At the HSE level, zinc substituting for aluminum near the interface of amorphous Al₂O₃ on amorphous InGa₃Zn₂O₈ (at a depth of 5.2 Å in amorphous Al₂O₃ from interface 1, 6-fold coordinated by O) (remark: one site in one model; this method missed its lab check; includes rebonding) shows an unrelaxed trap level (0 → -1, initial-state geometry) above the valence band top of amorphous InGa₃Zn₂O₈ of 3.09 eV, a reorganization energy in the final charge state, q = 0 → -1 of 1.70 eV and a 1D configuration coordinate offset ΔQ, charge states 0/-1 of 7.7 amu^½ Å.

At the HSE level, In on Hf's site near the interface of amorphous HfO2 on amorphous InGa3Zn2O8 (1.8 Å into the amorphous HfO2 from interface 1, at a site bonded to 6 O) (remark: one site in one model; a metastable level; this method missed its lab check; includes rebonding) shows an unrelaxed trap level (0 → -1, initial-state geometry) above the valence band top of amorphous InGa₃Zn₂O₈ of 3.32 eV, a reorganization energy in the final charge state, q = 0 → -1 of 1.88 eV and a 1D configuration coordinate offset ΔQ, charge states 0/-1 of 19.9 amu^½ Å.